formula & symmetry & method & remark & result & measured \\
\hline
AlGa$_{2}$O$_{6}$Sc & R3 & PBEsol & - & shear modulus (Hill average) 95.29 GPa; Young's modulus (Hill average) 248.4 GPa; elastic constant C11 367.4 GPa; elastic constant C12 170.2 GPa; elastic constant C13 126.5 GPa; elastic constant C33 325.6 GPa & - \\
ordered CdS$_{0.25}$Se$_{0.25}$Te$_{0.5}$ & Pmm2 & PET-MAD-S 1.6+D3(BJ) (machine-learned potential) & - & shear modulus (Hill average) 13.58 GPa; Young's modulus (Hill average) 37.12 GPa & - \\
CoGe$_{2}$Pd & P2$_{1}$ & SevenNet-l3i5 (machine-learned potential) & - & shear modulus (Hill average) 22.51 GPa; Young's modulus (Hill average) 63.27 GPa; Poisson's ratio (Hill average) 0.406; longitudinal speed of sound in a polycrystal 3.991 km/s; transverse speed of sound in a polycrystal 1.592 km/s; elastic Debye temperature 220.1 K & - \\
Sb4SSe3Te2 & Cm & SevenNet-0+D3(BJ) (machine-learned potential) & - & shear modulus (Hill average) 10.69 GPa; Young's modulus (Hill average) 29.35 GPa; Poisson's ratio (Hill average) 0.373 & - \\
TlInP2S7 & C2 & SevenNet-0 (machine-learned potential) & - & shear modulus (Hill average) 3.96 GPa; Young's modulus (Hill average) 10.05 GPa & - \\
Al$_{4}$Ga$_{2}$P$_{3}$Sb$_{3}$ & Pm & PET-OMat-S (machine-learned potential) & - & shear modulus (Hill average) 33.44 GPa; Young's modulus (Hill average) 84.20 GPa; highest zone-centre vibration of the computed cell 398.3 cm⁻¹; Poisson's ratio (Hill average) 0.259; Vickers hardness (empirical estimate) 5.050 GPa; longitudinal speed of sound in a polycrystal 5.153 km/s & - \\
AgAu$_{3}$Pd$_{2}$ & C2/m & SevenNet-0 (machine-learned potential) & - & shear modulus (Hill average) 22.22 GPa; Young's modulus (Hill average) 63.11 GPa; Poisson's ratio (Hill average) 0.420; longitudinal speed of sound in a polycrystal 3.306 km/s; transverse speed of sound in a polycrystal 1.229 km/s; elastic Debye temperature 161.1 K & - \\
ordered Zr$_{0.5}$Ti$_{0.5}$Si & Pmn2$_{1}$ & PET-MAD-S 1.6 (machine-learned potential) & - & shear modulus (Hill average) 91.04 GPa; Young's modulus (Hill average) 222.1 GPa; Poisson's ratio (Hill average) 0.220; longitudinal speed of sound in a polycrystal 7.133 km/s; transverse speed of sound in a polycrystal 4.274 km/s; elastic Debye temperature 555.7 K & - \\
Hf$_{2}$O$_{8}$SnZr & Immm & MACE-MPA-0 (machine-learned potential) & - & shear modulus (Hill average) 92.09 GPa; Young's modulus (Hill average) 238.9 GPa; highest zone-centre vibration of the computed cell 735.8 cm⁻¹; energy of mixing from HfSnO4 and HfZrO4 in the Cmmm structure 15.95 meV/atom; Poisson's ratio (Hill average) 0.297; longitudinal speed of sound in a polycrystal 6.541 km/s & - \\
Na$_{2}$O$_{3}$Te & P$\bar{3}$ & MACE-MPA-0 (machine-learned potential) & - & shear modulus (Hill average) 15.95 GPa; Young's modulus (Hill average) 40.87 GPa; elastic constant C11 73.58 GPa; elastic constant C12 24.81 GPa; elastic constant C13 7.27 GPa; elastic constant C33 59.47 GPa & - \\
C$_{2}$SiW & P3m1 & PET-OMAD-S (machine-learned potential) & - & shear modulus (Hill average) 80.23 GPa; Young's modulus (Hill average) 215.2 GPa; elastic constant C11 339.3 GPa; elastic constant C12 138.3 GPa; elastic constant C13 163.0 GPa; elastic constant C33 451.2 GPa & - \\
ordered Si$_{0.5}$Ge$_{0.3}$Sn$_{0.2}$ & R3m & PET-OMat-S (machine-learned potential) & - & shear modulus (Hill average) 38.51 GPa; Young's modulus (Hill average) 95.52 GPa; elastic constant C11 114.7 GPa; elastic constant C12 33.06 GPa; elastic constant C13 31.21 GPa; elastic constant C33 131.6 GPa & - \\
Cl$_{6}$Cs$_{2}$PbSn & Fm$\bar{3}$m & PET-MAD-S 1.6 (machine-learned potential) & - & shear modulus (Hill average) 9.60 GPa; Young's modulus (Hill average) 25.42 GPa; elastic constant C11 51.38 GPa; elastic constant C12 10.50 GPa; elastic constant C44 5.47 GPa; highest zone-centre vibration of the computed cell 258.5 cm⁻¹ & - \\
ordered Ge$_{0.1}$Si$_{0.9}$ & I$\bar{4}$m2 & SevenNet-l3i5 (machine-learned potential) & - & shear modulus (Hill average) 46.39 GPa; Young's modulus (Hill average) 118.6 GPa; elastic constant C11 156.9 GPa; elastic constant C12 46.63 GPa; elastic constant C13 64.81 GPa; elastic constant C33 136.9 GPa & - \\
Cd4Zn2Te5S & P1 & PET-MAD-S 1.6+D3(BJ) (machine-learned potential) & - & shear modulus (Hill average) 16.90 GPa; Young's modulus (Hill average) 45.09 GPa; highest zone-centre vibration of the computed cell 281.2 cm⁻¹; energy of mixing from Cd2ZnTe3 and Cd2ZnS3 in the C2 structure 17.71 meV/atom; Poisson's ratio (Hill average) 0.334; longitudinal speed of sound in a polycrystal 3.449 km/s & - \\
ordered NiGe$_{0.5}$Si$_{0.5}$ & P2$_{1}$ & PET-OMat-S (machine-learned potential) & - & shear modulus (Hill average) 32.86 GPa; Young's modulus (Hill average) 91.61 GPa & - \\
Ga$_{3}$LiNa$_{2}$S$_{3}$Se$_{3}$ & P31m & PBE & - & shear modulus (Hill average) 20.84 GPa; Young's modulus (Hill average) 53.95 GPa; highest zone-centre vibration of the computed cell 294.6 cm⁻¹; energy of mixing from LiGaSSe and NaGaSSe in the P3m1 structure 10.25 meV/atom; Poisson's ratio (Hill average) 0.294; longitudinal speed of sound in a polycrystal 4.175 km/s & - \\
AlAs$_{3}$Ga$_{2}$In$_{3}$P$_{3}$ & P31m & PET-OMat-S (machine-learned potential) & - & shear modulus (Hill average) 31.85 GPa; Young's modulus (Hill average) 80.94 GPa; highest zone-centre vibration of the computed cell 345.2 cm⁻¹; energy of mixing from InGaPAs and InAlPAs in the P3m1 structure 0.598 meV/atom; Poisson's ratio (Hill average) 0.270; Vickers hardness (empirical estimate) 4.810 GPa & - \\
NiPd & P-3m1 & MACE-MPA-0 (machine-learned potential) & - & shear modulus (Hill average) 62.73 GPa; Young's modulus (Hill average) 167.9 GPa; elastic constant C11 281.3 GPa; elastic constant C12 131.1 GPa; elastic constant C13 110.8 GPa; elastic constant C33 290.5 GPa & - \\
Sn4SiC4Ge & I-4 & PET-OMat-S+D3(BJ) (machine-learned potential) & - & shear modulus (Hill average) 77.02 GPa; Young's modulus (Hill average) 188.2 GPa; elastic constant C11 198.9 GPa; elastic constant C12 60.62 GPa; elastic constant C13 76.89 GPa; elastic constant C33 187.0 GPa & - \\
Ge$_{2}$HfN$_{8}$Si$_{3}$ & Pm & PET-OMAD-S (machine-learned potential) & - & shear modulus (Hill average) 67.19 GPa; Young's modulus (Hill average) 177.2 GPa; highest zone-centre vibration of the computed cell 1047 cm⁻¹; energy of mixing from GeSi2N4 and GeHf2N4 in the Pm structure 69.94 meV/atom; Poisson's ratio (Hill average) 0.319; longitudinal speed of sound in a polycrystal 6.995 km/s & - \\
Mo$_{2}$O$_{9}$Re & P$\bar{3}$m1 & MACE-MPA-0 (machine-learned potential) & - & shear modulus (Hill average) 103.2 GPa; Young's modulus (Hill average) 262.9 GPa; elastic constant C11 327.6 GPa; elastic constant C12 100.9 GPa; elastic constant C13 154.0 GPa; elastic constant C33 266.5 GPa & - \\
ordered SrTe$_{0.25}$S$_{0.75}$ & Pm$\bar{3}$m & MACE-MPA-0 (machine-learned potential) & - & shear modulus (Hill average) 28.61 GPa; Young's modulus (Hill average) 70.28 GPa; highest zone-centre vibration of the computed cell 180.4 cm⁻¹; energy of mixing from SrTe and SrS in the Fm-3m structure 74.58 meV/atom; Poisson's ratio (Hill average) 0.228; longitudinal speed of sound in a polycrystal 4.565 km/s & - \\
ordered YSc$_{1.5}$In$_{1.5}$N$_{4}$ & Pmm2 & PBE & - & shear modulus (Hill average) 104.1 GPa; Young's modulus (Hill average) 259.4 GPa; Poisson's ratio (Hill average) 0.245; longitudinal speed of sound in a polycrystal 7.065 km/s; transverse speed of sound in a polycrystal 4.104 km/s; elastic Debye temperature 577.9 K & - \\
ordered Mg$_{0.5}$Zn$_{0.5}$SnO$_{3}$ & R3 & SevenNet-l3i5 (machine-learned potential) & - & shear modulus (Hill average) 56.51 GPa; Young's modulus (Hill average) 149.6 GPa; elastic constant C11 264.7 GPa; elastic constant C12 122.9 GPa; elastic constant C13 79.14 GPa; elastic constant C33 202.5 GPa & - \\
ordered Si$_{0.5}$Sn$_{0.5}$ & Fm$\bar{3}$m & GFN1-xTB (tight binding) & - & shear modulus (Hill average) 27.07 GPa; Young's modulus (Hill average) 74.36 GPa; elastic constant C11 272.5 GPa; elastic constant C12 10.57 GPa; elastic constant C44 0.78 GPa; Poisson's ratio (Hill average) 0.373 & - \\
AlBGa$_{2}$NP$_{3}$ & Pm & PBEsol & doubtful & shear modulus (Hill average) 72.83 GPa; Young's modulus (Hill average) 180.8 GPa; Poisson's ratio (Hill average) 0.241; Vickers hardness (empirical estimate) 11.00 GPa; longitudinal speed of sound in a polycrystal 7.495 km/s; transverse speed of sound in a polycrystal 4.378 km/s & - \\
zinc-blende CdSe & F-43m & PBE & - & shear modulus (Hill average) 14.93 GPa; Young's modulus (Hill average) 40.35 GPa; elastic constant C11 56.74 GPa; elastic constant C12 39.39 GPa; elastic constant C44 21.47 GPa; Poisson's ratio (Hill average) 0.351 & CdSe (F-43m): Young's modulus = 53 GPa (film, on GaSb (211)B substrate, nanoindentation); CdSe (P63mc): shear modulus = 15 GPa (polycrystal, 298 K), Poisson's ratio = 0.37 \\
ordered Na$_{0.5}$Li$_{0.5}$Ta$_{0.5}$Nb$_{0.5}$O$_{3}$ & R3 & SevenNet-l3i5 (machine-learned potential) & - & shear modulus (Hill average) 48.26 GPa; Young's modulus (Hill average) 124.2 GPa; elastic constant C11 172.1 GPa; elastic constant C12 51.33 GPa; elastic constant C13 59.69 GPa; elastic constant C33 189.6 GPa & - \\
Al$_{2}$Co & P2/m & MACE-MPA-0 (machine-learned potential) & - & shear modulus (Hill average) 55.00 GPa; Young's modulus (Hill average) 146.0 GPa & - \\
N$_{2}$W & P$\bar{6}$m2 & RPBE & - & shear modulus (Hill average) 224.1 GPa; Young's modulus (Hill average) 553.4 GPa; elastic constant C11 566.8 GPa; elastic constant C12 181.3 GPa; elastic constant C13 192.5 GPa; elastic constant C33 945.9 GPa & - \\
ordered Mg$_{0.5}$Cd$_{0.5}$O & P4/mmm & SevenNet-l3i5 (machine-learned potential) & - & shear modulus (Hill average) 60.43 GPa; Young's modulus (Hill average) 158.3 GPa; energy of mixing from MgO and CdO in the Fm-3m structure 142.1 meV/atom; Poisson's ratio (Hill average) 0.310; longitudinal speed of sound in a polycrystal 6.136 km/s; transverse speed of sound in a polycrystal 3.219 km/s & - \\